Calculated properties

Within PBEsol, ordered SnSe0.5Te0.5 (R-3m) (pressure: 6 GPa) is found to have a lattice parameter a of 4.205 Å, a c-axis length of 20.36 Å, a density of 7.094 g/cm^3, a nearest-neighbor distance averaged over all atoms of 2.928 Å, a shortest Te nearest-neighbour distance of 3.035 Å and a maximum distance from Te to its first-shell neighbors of 3.035 Å. Cl12FeRb4Sb (P4/mmm) was studied in PBE, where its lattice parameter a equals 7.262 Å, its c-axis length equals 10.62 Å, its density equals 2.803 g/cm^3, its nearest-neighbor distance averaged over all atoms equals 2.635 Å, its shortest Cl nearest-neighbour distance equals 2.411 Å and its maximum distance from Cl to its first-shell neighbors equals 2.429 Å. Within PBE, MgSe4Y2 (Fd-3m) is found to have a lattice parameter a of 11.67 Å, a density of 4.327 g/cm^3 and a nearest-neighbor distance averaged over all atoms of 2.691 Å. Experiment gives it a = 11.57 Å (spinel). AsInMn2O6 (Cmcm) was studied in PBE+U, where its lattice parameter a equals 8.435 Å, its b equals 12.70 Å and its c-axis length equals 5.697 Å. Within PBEsol, a 2D slab of AsClFe2 is found to have a lattice parameter a of 3.394 Å, a nearest-neighbor distance averaged over all atoms of 2.404 Å and a thickness between the outermost atoms of 3.416 Å. Within PBEsol, C2SiW (P3m1) is found to have a lattice parameter a of 3.090 Å, a c-axis length of 5.587 Å, a density of 8.479 g/cm^3, a nearest-neighbor distance averaged over all atoms of 1.931 Å, a shortest C nearest-neighbour distance of 1.877 Å and a maximum distance from C to its first-shell neighbors of 2.096 Å. CSSc2 (P3m1) was studied in PBE, where its lattice parameter a equals 3.803 Å, its c-axis length equals 6.399 Å, its density equals 2.777 g/cm^3, its nearest-neighbor distance averaged over all atoms equals 2.210 Å, its shortest C nearest-neighbour distance equals 2.050 Å and its maximum distance from C to its first-shell neighbors equals 2.265 Å. Within PBE, O3SnZn (P2/c) ((001) biaxial strain, ε = -3%) is found to have a lattice parameter a of 7.734 Å, a b of 5.139 Å, a c-axis length of 5.645 Å, a density of 6.872 g/cm^3, a nearest-neighbor distance averaged over all atoms of 2.019 Å and a shortest Zn nearest-neighbour distance of 2.000 Å. InMn2Pr2 (Cmce) was studied in PBE, where its lattice parameter a equals 5.856 Å, its b equals 10.20 Å and its c-axis length equals 8.303 Å. Within PBE, ordered AlAs0.5Sb0.5 (R3m) ((0001) biaxial strain, ε = -1.5%) is found to have a lattice parameter a of 4.166 Å, a c-axis length of 20.93 Å, a density of 3.969 g/cm^3, a nearest-neighbor distance averaged over all atoms of 2.529 Å, a shortest Sb nearest-neighbour distance of 2.617 Å and a maximum distance from Sb to its first-shell neighbors of 2.686 Å. Within rev-vdW-DF2, Al2NP (P-6m2) is found to have a lattice parameter a of 3.659 Å, a c-axis length of 5.732 Å, a density of 2.472 g/cm^3 and a nearest-neighbor distance averaged over all atoms of 2.113 Å. Al2CsGe2La (Pmm2) was studied in PBE, where its lattice parameter a equals 4.343 Å, its b equals 5.026 Å, its c-axis length equals 7.674 Å, its density equals 4.669 g/cm^3 and its nearest-neighbor distance averaged over all atoms equals 2.817 Å.